Computed values

PBEsol predicts that Ti substituting for Nb in HfNbCS in P-6m2 (1 in 8) has a density of states within about 0.4 eV of the Fermi level of 0.341 states/eV per atom. MS1 gives Si_Ge in lanthanum iridium germanide LaIr2Ge in I4_1/amd, tetragonal (Si doping level: 25%) a density of states within about 0.4 eV of the Fermi level of 0.398 states/eV per atom. r2SCAN gives Ga_Sc^{×} in ScHf2Ga9 intermetallic in P4/mmm, tetragonal (cell size N_atoms = 48) a density of states within about 0.4 eV of the Fermi level of 0.346 states/eV per atom. r2SCAN predicts that B_C (next to 2 Sc and 4 Ta) in scandium tantalum carbide ScTaC2 in Pmmn, orthorhombic (B doping level: 12.5%) has a density of states within about 0.4 eV of the Fermi level of 0.213 states/eV per atom. HSE06 gives Ag_Fe in D019 GaFe3 (Ag doping level: 5.56%) a density of states within about 0.4 eV of the Fermi level of 0.343 states/eV per atom, a spin polarisation near the Fermi level of -36.05 %, a net spin moment of the cell of 45.98 μB and a largest spin moment on one atom of 2.974 μB. HSE06 gives Mg substituting for Zn in HfCuZn in P31m (1 in 9) a density of states within about 0.4 eV of the Fermi level of 0.473 states/eV per atom. LDA gives Mn_N^{×} in manganese nitride Mn6N in C2/m, monoclinic (cell size N_atoms = 28) a density of states within about 0.4 eV of the Fermi level of 1.171 states/eV per atom. PBEsol predicts that Si_As in ZnCa2NAs in P4/mmm, tetragonal (1 out of 6) has a density of states within about 0.4 eV of the Fermi level of 0.125 states/eV per atom. PBEsol gives V_Cr^{×} (14-fold site) in W4Cr5 intermetallic in I4/mmm, tetragonal (cell size N_atoms = 27) a density of states within about 0.4 eV of the Fermi level of 0.748 states/eV per atom. vdW-DF2 gives V_Y^{×} in Y2Rh3Cu intermetallic in R-3m, rhombohedral (cell size N_atoms = 24) (remark: doubtful: the average over energy may be far from the value at the Fermi level itself, and can even change the other way) a density of states within about 0.4 eV of the Fermi level of 0.766 states/eV per atom. r2SCAN+SOC gives PtPd8Sn2 intermetallic in Immm, orthorhombic a density of states within about 0.4 eV of the Fermi level of 0.549 states/eV per atom. rSCAN gives a neutral C vacancy in Nb2CP in P63/mmc (32-atom cell) a density of states within about 0.4 eV of the Fermi level of 0.310 states/eV per atom.